Computed values

At the DFT (r2SCAN) level, the zirconium niobium oxide ZrNb4O8 (space group P-6m2, hexagonal) shows a formation energy of -2.80 eV/atom.

According to DFT (r2SCAN), AlBCu2Te4 (space group I-4, tetragonal) has a formation energy of -0.14 eV/atom.

At the DFT (r2SCAN) level, the niobium iron germanide NbFeGe2 (space group Pbam, orthorhombic) shows a formation energy of -0.22 eV/atom.

According to DFT (r2SCAN), Ag3Hg (space group Amm2) has a formation energy of 0.02 eV/atom.

At the r²SCAN+U level, the rubidium molybdenum oxide RbMo5O8 (space group C2/m, monoclinic) shows a formation energy of -1.87 eV/atom.

According to r²SCAN+U, Ti3W2O12 (space group C2/m) has a formation energy of -2.76 eV/atom.

At the DFT (r2SCAN) level, BBe2LiO4 (space group Pc, monoclinic) shows a formation energy of -2.73 eV/atom.

According to DFT (r2SCAN), AsRu6Ta6Te23 (space group Cm, monoclinic) has a formation energy of -0.39 eV/atom.

At the DFT (r2SCAN) level, AsLaNiO (space group P4/nmm, tetragonal) shows a formation energy of -2.05 eV/atom.

At the r²SCAN+rVV10 level, SeTeW (space group Pnma, orthorhombic) shows a formation energy of -0.32 eV/atom.

According to DFT (r2SCAN), FeCo2Ge2As4 (space group P21/c) has a formation energy of -0.08 eV/atom.

According to DFT (r2SCAN), the tantalum aluminum germanide TaAlGe (space group Cmcm, orthorhombic) has a formation energy of -0.20 eV/atom.

According to DFT (r2SCAN), CuGe2N3 (space group Cmc21, orthorhombic) has a formation energy of -0.02 eV/atom.

According to r²SCANh, the lead titanium molybdenum oxide Pb8Ti15MoO40 (space group Cm, monoclinic) has a formation energy of -2.75 eV/atom.

According to DFT (r2SCAN), AlK2La2Nb2O10 (space group I4/mmm, tetragonal) has a formation energy of -3.12 eV/atom.

According to DFT (r2SCAN), the lithium protactinium tantalum oxide LiPa2TaO8 (space group P-42m, tetragonal) has a formation energy of -3.42 eV/atom.

According to DFT (r2SCAN), Al4As2SiTe (space group I-4, tetragonal) has a formation energy of -0.40 eV/atom.

At the DFT (PBEsol) level, the scandium titanium carbide Sc6Ti21C26 (space group Fm-3m, cubic) shows a formation energy of -0.78 eV/atom.

At the DFT (r2SCAN) level, the rubidium hafnium nitride Rb2Hf6N9 (space group P-31m, trigonal) shows a formation energy of -1.55 eV/atom.

According to DFT (r2SCAN), the cesium tantalum selenide CsTa2Se4 (space group Pmm2, orthorhombic) has a formation energy of -1.15 eV/atom.

At the DFT (r2SCAN) level, Cl2Fe3MnSe2Si (space group P3m1, trigonal) shows a formation energy of -0.68 eV/atom.

According to DFT (r2SCAN), AsGa2Ge9Ta6 (space group C2, monoclinic) has a formation energy of -0.23 eV/atom.

At the PBE0 level, ordered Ba0.5Ca0.5H2 (space group P21/m, monoclinic) shows a formation energy of -0.57 eV/atom.

According to DFT (r2SCAN), C2O2Zr3 (space group R-3m, rhombohedral) has a formation energy of -2.06 eV/atom.

According to hybrid DFT (HSE06), the barium lanthanum oxide BaLa2O4 (space group P1, triclinic) has a formation energy of -3.22 eV/atom.

At the r²SCAN+U level, Mn8Sb16O33 (space group P1) shows a formation energy of -1.65 eV/atom.

According to r²SCAN+rVV10, the yttrium aluminum iodide YAl3I12 (space group R3c, rhombohedral) has a formation energy of -0.88 eV/atom.

According to DFT (r2SCAN), MgHfSi2O7 (space group Imma) has a formation energy of -3.15 eV/atom.

According to r²SCAN+rVV10, Al3Ga2LiSe6Te2 (space group C2, monoclinic) has a formation energy of -0.84 eV/atom.

According to DFT (r2SCAN), the copper aluminum vanadium nitride CuAl2VN4 (space group I-42m, tetragonal) has a formation energy of -1.03 eV/atom.

According to DFT (r2SCAN), the actinium phosphide AcP (space group P63/mmc, hexagonal) has a formation energy of -1.73 eV/atom.

According to r²SCAN+rVV10, the silver titanium sulfide Ag4Ti3S8 (space group P3m1, trigonal) has a formation energy of -0.84 eV/atom.